substrate-free Hf0.5Zr0.5O2 film with a thickness of 6 cation layers, cut parallel to the (001) plane of the polar Pca21 crystal, P ∥ c, Hf/Zr layer-ordered, 1×2 supercell, passivated by 2 OH⁻ on the +P face and 2 H⁺ on the −P face, 1 Ca_Hf + 1 V_O per 53 Å², dopants in the top cation layer of the +P face by r²SCAN+rVV10 (remark: not checked against measurements; includes a lasting rearrangement of the host) -> E_sol(Ca) per Ca, rocksalt CaO absorbed, monoclinic HfO2 expelled -0.536 eV per Ca